Simulation summary

| Formula | System | Method | Remark | Average interatomic distance in the bonds that stretch [Å] |
|---|---|---|---|---|
| alpha-cristobalite SiO<sub>2</sub> (101) surface carrying 4.9 × 10¹⁴ single silanols/cm² | band of the symmetric N-C stretch of CH3 bonded to N (3 modes per cell) at the reacting site after the step Zn-O-H* + Hf(NMe2)4 → Zn-O-Hf(NMe2)3* + HNMe2 (earlier: ZnMe2 binds at O-H and loses Me as CH4, then H2O replaces the grafted group's Me with OH, releasing CH4), simulation cell of 1.6 nm² | rev-vdW-DF2 | the product may have lower forms | 1.462 |